Simulation summary

With vdW-DF2, we obtain for ZrCl4 on clean Cu(111) (coverage 1.14 per nm², intact) a d_min(Zr_ads-Cu_surf) of 2.80 Å.